Computed values

crystal & symmetry & method & result \\
\hline
CdPbP2 & No. 122 & DFT (PBEsol) & Hill-averaged shear modulus GH 25.04 GPa; isotropic Young's modulus in the Voigt–Reuss–Hill (VRH) scheme 65.53 GPa; C11 77.40 GPa; C12 47.01 GPa; C13 46.42 GPa; C33 78.42 GPa \\
niobium diselenide (NbSe2) & No. 194 & DFT-LDA & electronic density of states near the Fermi level (within about 0.4 eV) 0.617 states/eV per atom \\